Simulation summary

According to HISS, a Ga dangling bond with N_3 back-bonding and an added H, near the SiO₂/GaN interface on the polar faces (0.6 Å deep in GaN, interface 1, Ga-face (0001) GaN/SiO₂) (remark: one site in one model; a lower structure may be missing; a form with H as a separate proton is probably lower; not checked against measurements) has a binding energy (positive if bound) relative to a free H atom (charge 0 before and after) of 3.42 eV and a binding energy (positive if bound) relative to a free H atom (Fermi level at the VBM of GaN) of 0.01 eV. At the HISS level, an O vacancy with added H near the interface of Si4O5N2 on Si(001) (4.7 Å into the amorphous Si4O5N2 from interface 1) (remark: one site in one model; the defect moves or rebonds away from this site; its rebonding leaves an atom further out short of a bond; the passivant doesn't stay bonded at the defect; its depth differs with its charge; not checked against measurements) shows a binding energy (positive if bound) relative to a free H atom (charge +2 before and after) of 2.19 eV. According to DFT (r2SCAN), a Si dangling bond (backed by one Ge, one O and one Si) with added H near the interface of SiO2 on Si0.5Ge0.5(001) strained to Si (within Si₀.₅Ge₀.₅, 0.7 Å from interface no. 2) (remark: one site in one model; a lower structure may be missing; the same calculation in HSE06 missed its lab check) has a binding energy (positive if bound) relative to a free H atom (charge 0 before and after) of 3.35 eV, a binding energy (positive if bound) relative to a free H atom (Fermi level at the VBM of Si0.5Ge0.5) of 3.35 eV, a binding energy (positive if bound) relative to a free H atom (Fermi level at mid-gap of Si0.5Ge0.5) of 3.35 eV and a binding energy (positive if bound) relative to a free H atom (Fermi level at the CBM of Si0.5Ge0.5) of 3.35 eV. At the DFT (r2SCAN) level, C on O's site with added H near the interface of amorphous Al2O3 on amorphous InGa3Zn2O8 (1.0 Å into the amorphous InGa3Zn2O8 from interface 1) (remark: one site in one model; includes a wider rearrangement of the stack; an unsure charge correction; the passivant doesn't stay bonded at the defect; its depth differs with its charge; not checked against measurements) shows a binding energy (positive if bound) relative to a free H atom (charge +6 before and after) of 1.11 eV, a binding energy (positive if bound) relative to a free H atom (Fermi level at the VBM of amorphous InGa3Zn2O8) of 4.74 eV, a binding energy (positive if bound) relative to a free H atom (Fermi level at mid-gap of amorphous InGa3Zn2O8) of 3.89 eV and a binding energy (positive if bound) relative to a free H atom (Fermi level at the CBM of amorphous InGa3Zn2O8) of 3.03 eV. At the hybrid DFT (HSE06) level, V_O + H near the HfO₂/Si(001) interface (6.5 Å inside the amorphous HfO₂ layer from interface 1, the top (001) Si face) (remark: one site in one model; not checked against measurements) shows a binding energy (positive if bound) relative to a free H atom (charge +1 before and after) of 3.67 eV and a binding energy (positive if bound) relative to a free H atom (Fermi level at the CBM of Si) of 3.67 eV. At the HISS level, Sn on Ga's site with added H near the interface of amorphous HfO2 on amorphous InGaZnO4 (1.2 Å into the amorphous InGaZnO4 from interface 1) (remark: one site in one model; includes a wider rearrangement of the stack; an unsure charge correction; not checked against measurements) shows a binding energy (positive if bound) relative to a free H atom (charge +1 before and after) of 0.91 eV, a binding energy (positive if bound) relative to a free H atom (Fermi level at the VBM of amorphous InGaZnO4) of 6.11 eV, a binding energy (positive if bound) relative to a free H atom (Fermi level at mid-gap of amorphous InGaZnO4) of 4.33 eV and a binding energy (positive if bound) relative to a free H atom (Fermi level at the CBM of amorphous InGaZnO4) of 2.55 eV. At the DFT (r2SCAN) level, a Si vacancy with added H near the interface of pseudomorphic Si0.75Ge0.25 on Si(001) (3.4 Å into the Si from interface 1) (remark: one site in one model; a nearby site is lower; a lower state of another sort isn't counted; not checked against measurements) shows a binding energy (positive if bound) relative to a free H atom (charge 0 before and after) of 3.10 eV and a binding energy (positive if bound) relative to a free H atom (Fermi level at the VBM of Si0.75Ge0.25) of 3.10 eV. At the r2SCAN+rVV10 level, an O vacancy with added H near the interface of amorphous SiO2 on monolayer MoS2 (1.8 Å into the amorphous SiO2 from interface 1) (remark: one site in one model; includes a wider rearrangement of the stack; not checked against measurements) shows a binding energy (positive if bound) relative to a free H atom (charge +1 before and after) of 4.08 eV, a binding energy (positive if bound) relative to a free H atom (charge 0 before and after) of 2.23 eV, a binding energy (positive if bound) relative to a free H atom (Fermi level at the VBM of monolayer MoS2) of 3.09 eV and a binding energy (positive if bound) relative to a free H atom (Fermi level at the CBM of monolayer MoS2) of 2.23 eV. At the HISS level, C on O's site with added H near the interface of amorphous Al2O3 on amorphous InGaZn4O7 (0.3 Å into the amorphous Al2O3 from interface 1) (remark: one site in one model; includes a wider rearrangement of the stack; its depth differs with its charge; the passivant doesn't stay bonded at the defect; an unsure charge correction; not checked against measurements) shows a binding energy (positive if bound) relative to a free H atom (charge +6 before and after) of 2.20 eV. At the hybrid DFT (HSE06) level, Si on As's site with added H near the interface of Al2O3 on As-terminated In0.5Ga0.5As(001) (3.8 Å into the In0.5Ga0.5As from interface 1, the upper As-terminated (001) face of In0.5Ga0.5As against Al2O3) (remark: one site in one model; not checked against measurements) shows a binding energy (positive if bound) relative to a free H atom (Fermi level at the VBM of In0.5Ga0.5As) of 2.61 eV, a binding energy (positive if bound) relative to a free H atom (Fermi level at mid-gap of In0.5Ga0.5As) of 2.35 eV and a binding energy (positive if bound) relative to a free H atom (Fermi level at the CBM of In0.5Ga0.5As) of 2.09 eV. At the DFT (r2SCAN) level, the (V_O + H) complex near the interface of a HfO₂/SiO₂ stack on a Si(001) substrate (model 2) (interface 1 (SiO₂ on the upper Si(001) face), 0.0 Å into the Si) (remark: one site in one model; not checked against measurements) shows a binding energy (positive if bound) relative to a free H atom (charge 0 before and after) of 1.54 eV, a binding energy (positive if bound) relative to a free H atom (Fermi level at the VBM of Si) of 2.18 eV, a binding energy (positive if bound) relative to a free H atom (Fermi level at mid-gap of Si) of 1.80 eV and a binding energy (positive if bound) relative to a free H atom (Fermi level at the CBM of Si) of 1.74 eV. According to DFT (r2SCAN), C on Ga's site with added H near the interface of Si3N4 on the polar faces of GaN (0.5 Å deep in GaN, interface 1, Ga-face (0001) GaN/Si₃N₄) (remark: one site in one model; includes a wider rearrangement of the stack; not checked against measurements) has a binding energy (positive if bound) relative to a free H atom (charge +1 before and after) of 2.74 eV, a binding energy (positive if bound) relative to a free H atom (charge 0 before and after) of 3.77 eV, a binding energy (positive if bound) relative to a free H atom (charge -1 before and after) of 3.02 eV, a binding energy (positive if bound) relative to a free H atom (charge -2 before and after) of 3.45 eV and a binding energy (positive if bound) relative to a free H atom (Fermi level at the CBM of GaN) of 3.45 eV. At the HISS level, an N vacancy with added H near the Al₂O₃/Al₀.₂₅Ga₀.₇₅N(0001) interface (1.5 Å deep in Al₀.₂₅Ga₀.₇₅N, interface 1, Ga-face (0001) Al₀.₂₅Ga₀.₇₅N/Al₂O₃) (remark: one site in one model; includes a wider rearrangement of the stack; its depth differs with its charge; not checked against measurements) shows a binding energy (positive if bound) relative to a free H atom (charge -1 before and after) of 2.22 eV, a binding energy (positive if bound) relative to a free H atom (charge -2 before and after) of 2.91 eV and a binding energy (positive if bound) relative to a free H atom (Fermi level at the CBM of Al0.25Ga0.75N) of 2.62 eV. According to DFT (r2SCAN), a nitrogen dangling bond with two Si neighbours and one Ga neighbour plus an added H atom, near the interface of Si₃N₄ grown on the polar faces of Al₀.₂₅Ga₀.₇₅N (d = 1.3 Å into a-Si₃N₄ from the metal-polar (0001) Al₀.₂₅Ga₀.₇₅N interface (#1)) (remark: one site in one model; a lower structure may be missing; a form with H as a separate proton is probably lower; not checked against measurements) has a binding energy (positive if bound) relative to a free H atom (Fermi level at the VBM of Al0.25Ga0.75N) of 3.86 eV. According to DFT (r2SCAN), N on O's site with added H near the interface of amorphous Al2O3 on ZnO(11-20) (within ZnO, 2.3 Å from interface no. 1) (remark: one site in one model; the passivant doesn't stay bonded at the defect; not checked against measurements) has a binding energy (positive if bound) relative to a free H atom (charge +3 before and after) of 3.53 eV, a binding energy (positive if bound) relative to a free H atom (charge +1 before and after) of 4.29 eV and a binding energy (positive if bound) relative to a free H atom (Fermi level at the VBM of ZnO) of 3.67 eV. According to HISS, regular As-As bond + H, near the Al₂O₃/GaAs(001) interface, As-terminated (1.0 Å into the GaAs from its upper (001) interface with Al₂O₃, arsenic-terminated (interface 1)) (remark: one site in one model; includes a wider rearrangement of the stack; not checked against measurements) has a binding energy (positive if bound) relative to a free H atom (Fermi level at the VBM of GaAs) of 2.07 eV. According to HISS, Mg on Ga's site with added H near the interface of Al2O3 on GaN(0001) (3.5 Å into the GaN from interface 1, the Ga face, (0001), of GaN against Al2O3) (remark: one site in one model; its depth differs with its charge; not checked against measurements) has a binding energy (positive if bound) relative to a free H atom (charge 0 before and after) of 4.29 eV, a binding energy (positive if bound) relative to a free H atom (Fermi level at the VBM of GaN) of 3.29 eV, a binding energy (positive if bound) relative to a free H atom (Fermi level at mid-gap of GaN) of 2.92 eV and a binding energy (positive if bound) relative to a free H atom (Fermi level at the CBM of GaN) of 0.89 eV. At the hybrid DFT (HSE06) level, an O vacancy with added H near the interface of amorphous Al2O3 on amorphous SiO2 (2.6 Å into the amorphous Al2O3 from interface 1) (remark: one site in one model; includes a wider rearrangement of the stack; an unsure charge correction; not checked against measurements) shows a binding energy (positive if bound) relative to a free H atom (charge -1 before and after) of 3.74 eV and a binding energy (positive if bound) relative to a free H atom (Fermi level at the CBM of amorphous Al2O3) of 2.88 eV. According to hybrid DFT (HSE06), the oxygen-vacancy–hydrogen complex near the interface of m-HfO₂(001) grown on a-SiO₂ (at a depth of 0.5 Å in monoclinic HfO₂ from interface 2) (remark: one site in one model; not checked against measurements) has a binding energy (positive if bound) relative to a free H atom (charge 0 before and after) of 2.15 eV, a binding energy (positive if bound) relative to a free H atom (charge -1 before and after) of 3.43 eV and a binding energy (positive if bound) relative to a free H atom (Fermi level at the CBM of monoclinic HfO2) of 3.43 eV. At the hybrid DFT (HSE06) level, oxygen vacancy with incorporated hydrogen near the interface between amorphous HfO₂ and the amorphous Al₂O₃ beneath it (a-Al₂O₃ side of interface 1, d = 1.9 Å) (remark: one site in one model; not checked against measurements) shows a binding energy (positive if bound) relative to a free H atom (charge +1 before and after) of 3.87 eV and a binding energy (positive if bound) relative to a free H atom (Fermi level at the CBM of amorphous HfO2) of 1.77 eV. According to HISS, an O vacancy with added H near the Al₂O₃/4H-SiC(0001) interface (0.8 Å into the amorphous Al₂O₃ from interface 1, the Si face (0001) of 4H-SiC against Al₂O₃) (remark: one site in one model; includes a wider rearrangement of the stack; not checked against measurements) has a binding energy (positive if bound) relative to a free H atom (charge 0 before and after) of 1.44 eV, a binding energy (positive if bound) relative to a free H atom (charge -1 before and after) of 3.95 eV, a binding energy (positive if bound) relative to a free H atom (Fermi level at mid-gap of 4H-SiC) of 3.50 eV and a binding energy (positive if bound) relative to a free H atom (Fermi level at the CBM of 4H-SiC) of 2.67 eV. At the hybrid DFT (HSE06) level, an O-vacancy–H complex near the SiO₂/Si₀.₇₅Ge₀.₂₅(110) interface (Si₀.₇₅Ge₀.₂₅ strained to Si) (a-SiO₂ side of interface 1, d = 0.3 Å) (remark: one site in one model; not checked against measurements) shows a binding energy (positive if bound) relative to a free H atom (charge 0 before and after) of 1.45 eV, a binding energy (positive if bound) relative to a free H atom (Fermi level at the VBM of Si0.75Ge0.25) of 1.86 eV, a binding energy (positive if bound) relative to a free H atom (Fermi level at mid-gap of Si0.75Ge0.25) of 1.45 eV and a binding energy (positive if bound) relative to a free H atom (Fermi level at the CBM of Si0.75Ge0.25) of 1.56 eV. According to HISS, a vacancy on the Si site with added H near the Si₃N₄/Si(001) interface (in the silicon, 1.2 Å away from interface 1) (remark: one site in one model; includes a wider rearrangement of the stack; the carrier is trapped on other atoms nearby; not checked against measurements) has a binding energy (positive if bound) relative to a free H atom (charge -1 before and after) of 4.14 eV, a binding energy (positive if bound) relative to a free H atom (charge -2 before and after) of 1.38 eV, a binding energy (positive if bound) relative to a free H atom (Fermi level at mid-gap of Si) of 4.14 eV and a binding energy (positive if bound) relative to a free H atom (Fermi level at the CBM of Si) of 4.10 eV.